{"compound": "Fd-3m Ge(111) covered by I4/mmm Pt2Si(101)", "method": "r2SCAN+rVV10", "interface dipole [eV]": 0.12}
{"compound": "I-43m Li3NbO4(100) covered by P4mm PbTiO3(210)", "method": "r2SCAN+rVV10", "interface dipole [eV]": 0.49}
{"compound": "P3121 IrGe4(0001) on R-3c Al2O3(01-12)", "method": "r2SCAN+rVV10", "interface dipole [eV]": 0.42}
{"compound": "P2/c NiWO4(120) covered by Pnna SnWO4(010)", "method": "r2SCAN+rVV10", "interface dipole [eV]": -0.80}
{"compound": "I-42d AgGaSe2(101) covered by I-42d CdGeAs2(101), coincidence cell 2", "method": "r2SCAN+rVV10", "interface dipole [eV]": -0.45}
{"compound": "I-42d SiO2(100) covered by Fd-3m PrMg2(110)", "method": "r2SCAN+rVV10", "interface dipole [eV]": -1.33}
{"compound": "Ia-3 Gd2O3(110) on R3m Sb2TeSe2(0001)", "method": "r2SCAN+rVV10", "interface dipole [eV]": -0.47}
{"compound": "monolayer BiBrTe stacked on monolayer TiNBr", "method": "r2SCAN+rVV10", "interface dipole [eV]": 0.019}
{"compound": "monolayer Bi2Te3 stacked on monolayer InSe", "method": "r2SCAN+rVV10", "interface dipole [eV]": -0.019}
{"compound": "P21212 Pd7Se4(100) on I-42m Cu2CdSnS4(103)", "method": "r2SCAN+rVV10", "interface dipole [eV]": -0.03}
{"compound": "P2_1 HfZrO4(001) [ferroelectric hafnia (100)] covered by I4_1md NbP(001)", "method": "r2SCAN+rVV10", "interface dipole [eV]": 0.02}
{"compound": "P3_221 SiO2(01-11) covered by Fd-3m TiW(100) [bcc (100)]", "method": "r2SCAN+rVV10", "interface dipole [eV]": -0.19}